{"formula": "Y2CdP2Br2", "sg": "R3m, No. 160", "case": "-1.5% biaxial strain in the (0001) plane", "xc": "PET-MAD-S 1.6 (machine-learned potential)", "total energy per atom referenced to zero strain [meV atom⁻¹]": 3.928, "mean in-plane stress σ∥ (positive = tensile) [GPa]": -1.450}
{"formula": "TiMo", "sg": "Cmmm, No. 65", "case": "+3.38% shear strain between [100] and [010]", "xc": "EAM (force field)", "remark": "doubtful: it relaxed to a cell whose proportions differ from the given one's by over 8%", "total energy per atom referenced to zero strain [meV atom⁻¹]": 5.505, "shearing stress [GPa]": 3.166}
{"formula": "orthorhombic tridymite (SiO2)", "sg": "C2221, No. 20", "case": "-0.8% uniaxial strain along [100]", "xc": "BKS (force field)", "total energy per atom referenced to zero strain [meV atom⁻¹]": 0.163, "uniaxial stress (+ tensile, − compressive) [GPa]": -0.453}
{"formula": "RuCo5Ni", "sg": "Cm", "case": "-1.2% uniaxial strain along [010]", "xc": "PET-OMat-S (machine-learned potential)", "total energy per atom referenced to zero strain [meV atom⁻¹]": 1.301, "uniaxial stress (+ tensile, − compressive) [GPa]": -3.175}
{"formula": "zinc blende ZnTe", "case": "+1% biaxial strain in the (110) plane", "xc": "bond-order (force field)", "total energy per atom referenced to zero strain [meV atom⁻¹]": 1.558, "mean in-plane stress σ∥ (positive = tensile) [GPa]": 0.900}
{"formula": "ZrTiSn2", "sg": "Pmn21, No. 31", "case": "-1.5% biaxial strain in the (010) plane", "xc": "DFT-PBEsol", "total energy per atom referenced to zero strain [meV atom⁻¹]": 3.422, "mean in-plane stress σ∥ (positive = tensile) [GPa]": -1.735}
{"formula": "HfZrN2", "sg": "P4mm, No. 99", "case": "+1% biaxial strain in the (001) plane", "xc": "DFT-PBEsol", "remark": "doubtful", "total energy per atom referenced to zero strain [meV atom⁻¹]": 4.571}
{"formula": "CdZn3Se4", "sg": "Pmm2, No. 25", "case": "+2.4% biaxial strain in the (100) plane", "xc": "SevenNet-0 (machine-learned potential)", "total energy per atom referenced to zero strain [meV atom⁻¹]": 7.973, "mean in-plane stress σ∥ (positive = tensile) [GPa]": 2.100}
{"formula": "RbCuTiN2", "sg": "P-4m2, No. 115", "case": "-3% uniaxial strain along [100]", "xc": "PET-MAD-S 1.6 (machine-learned potential)", "total energy per atom referenced to zero strain [meV atom⁻¹]": 6.102, "uniaxial stress (+ tensile, − compressive) [GPa]": -3.750}
{"formula": "LaGa2", "sg": "P6/mmm, No. 191", "case": "+1% biaxial strain in the (0001) plane, other dimensions held", "xc": "PET-OMat-S (machine-learned potential)", "total energy per atom referenced to zero strain [meV atom⁻¹]": 2.445, "mean in-plane stress σ∥ (positive = tensile) [GPa]": 1.620}
{"formula": "CuAlGeSe4", "sg": "I-4, No. 82", "case": "-1% biaxial strain in the (100) plane", "xc": "PET-MAD-S 1.6 (machine-learned potential)", "total energy per atom referenced to zero strain [meV atom⁻¹]": 1.013, "mean in-plane stress σ∥ (positive = tensile) [GPa]": -0.701}
{"formula": "YGaAlN3", "sg": "P21", "case": "+2.4% uniaxial strain along [010]", "xc": "PET-OMAD-S (machine-learned potential)", "total energy per atom referenced to zero strain [meV atom⁻¹]": 4.124, "uniaxial stress (+ tensile, − compressive) [GPa]": 4.233}
{"formula": "CdSnHg2Se4", "sg": "Pmmm, No. 47", "case": "-3% biaxial strain in the (001) plane", "xc": "DFT-PBEsol", "total energy per atom referenced to zero strain [meV atom⁻¹]": 14.16, "mean in-plane stress σ∥ (positive = tensile) [GPa]": -3.187}
{"formula": "V2NbTa2C5", "sg": "Immm", "case": "-1.2% uniaxial strain along [010]", "xc": "MACE-MPA-0 (machine-learned potential)", "total energy per atom referenced to zero strain [meV atom⁻¹]": 2.970, "uniaxial stress (+ tensile, − compressive) [GPa]": -7.707}
{"formula": "Zr10Al6O", "sg": "P-31m, No. 162", "case": "-1.2% biaxial strain in the (11-20) plane", "xc": "DFT-PBE", "remark": "doubtful", "total energy per atom referenced to zero strain [meV atom⁻¹]": 3.064}
{"formula": "Sc3Al2InN6", "sg": "C2/m, No. 12", "case": "-1.5% biaxial strain in the (001) plane", "xc": "DFT-PBEsol", "total energy per atom referenced to zero strain [meV atom⁻¹]": 6.988, "mean in-plane stress σ∥ (positive = tensile) [GPa]": -7.247}
{"formula": "Ca2NCl", "sg": "R-3m, No. 166", "case": "-3% uniaxial strain along [0001]", "xc": "PET-OMAD-S (machine-learned potential)", "total energy per atom referenced to zero strain [meV atom⁻¹]": 4.962, "uniaxial stress (+ tensile, − compressive) [GPa]": -2.819}
{"formula": "rock salt LuS", "sg": "Fm-3m, No. 225", "case": "-1% biaxial strain in the (110) plane", "xc": "PET-OMat-S (machine-learned potential)", "total energy per atom referenced to zero strain [meV atom⁻¹]": 1.698, "mean in-plane stress σ∥ (positive = tensile) [GPa]": -1.457}
{"formula": "InAlP2", "sg": "P-4m2, No. 115", "case": "+1.6% biaxial strain in the (001) plane, other dimensions held", "xc": "GFN1-xTB (tight binding)", "total energy per atom referenced to zero strain [meV atom⁻¹]": 5.665, "mean in-plane stress σ∥ (positive = tensile) [GPa]": 2.299}
{"formula": "MgCdZnO3", "sg": "Cm, No. 8", "case": "+1.5% shear strain between [010] and [001]", "xc": "SevenNet-l3i5 (machine-learned potential)", "total energy per atom referenced to zero strain [meV atom⁻¹]": 0.503, "shearing stress [GPa]": 0.779}
{"formula": "ZrTiO4", "sg": "Pmma, No. 51", "case": "-3% biaxial strain in the (001) plane", "xc": "DFT-r2SCAN", "total energy per atom referenced to zero strain [meV atom⁻¹]": 20.39, "mean in-plane stress σ∥ (positive = tensile) [GPa]": -8.418}
{"formula": "SnPt2S2Te3Se", "case": "sheet, +2.4% uniaxial strain along a shortest lattice vector, other dimensions held", "xc": "r²SCAN+rVV10", "total energy per atom referenced to zero strain [meV atom⁻¹]": 5.386, "uniaxial membrane stress (negative in compression) [N/m]": 1.745}
{"formula": "CoNi3Si8", "sg": "Pmmm", "case": "-1% biaxial strain in the (001) plane", "xc": "DFT-PBE", "total energy per atom referenced to zero strain [meV atom⁻¹]": 2.482, "mean in-plane stress σ∥ (positive = tensile) [GPa]": -2.827}
{"formula": "InN", "sg": "F-43m", "case": "-2% uniaxial strain along [111]", "xc": "PET-OMat-S (machine-learned potential)", "total energy per atom referenced to zero strain [meV atom⁻¹]": 3.968, "uniaxial stress (+ tensile, − compressive) [GPa]": -3.899}